dineodymium tritelluride (Nd2Te3) (space group Pnma, #62) was studied in PBE0 (remark: 4f levels left out), where its calculated band-gap energy equals 1.00 eV. When Nd2Te3 (phase not stated) is measured, the band gap is 0.8 eV.
Within HSEsol, zinc-blende InP (space group F-43m) is found to have a calculated band-gap energy of 1.41 eV. In the lab, InP (F-43m) shows a band gap of 1.34 eV (298 K).